Calculated properties

At the r2SCAN meta-GGA level, Ba31O30(OH)Br (No. 5) shows a shear modulus of 31 GPa and a Young's modulus of 81 GPa.